Calculated properties

Calculations on LiMgPdSn-type TiFeCoSn with MACE-MPA-0 (machine-learned potential) yield a heat of formation of -0.3 eV/atom. With DFT (PBEsol), we obtain for Ti6CoCu5 in Cmm2, orthorhombic a heat of formation of -0.2 eV/atom. With PET-OMat-S (machine-learned potential), we obtain for Y2Ag2TeS3 in Cm, monoclinic a heat of formation of -1.2 eV/atom. Calculations on ilmenite-type CdGeO3 with RPA@r²SCAN yield a heat of formation of -1.7 eV/atom. With rev-vdW-DF2, we obtain for CaYAuSn in F-43m (remark: doubtful: it includes the strain energy of another functional's geometry) a heat of formation of -0.8 eV/atom. With PET-OMAD-S (machine-learned potential), we obtain for Y3Cu2 in Cmmm, orthorhombic a heat of formation of -0.2 eV/atom. Calculations on Ta4FeZn in P4/mcc, tetragonal with PET-OMat-S (machine-learned potential) yield a heat of formation of -0.1 eV/atom. With r2SCAN meta-GGA, we obtain for TiPdIn in P63/mmc, hexagonal a heat of formation of -0.5 eV/atom. Calculations on TaSn3TeS5Se2 in Pm with DFT-LDA (remark: doubtful: it includes the strain energy of another functional's geometry) yield a heat of formation of -0.5 eV/atom. Calculations on Ti3Rh6Sn2Ge in Immm with HSE06 hybrid DFT yield a heat of formation of -1.0 eV/atom. Calculations on Fe5Co3B8 in Cm, monoclinic with DFT (PBEsol) yield a heat of formation of -0.4 eV/atom. Calculations on MgIn2SeSTe2 in P1, triclinic with r²SCAN+D4 (remark: doubtful: it includes the strain energy of another functional's geometry) yield a heat of formation of -0.8 eV/atom.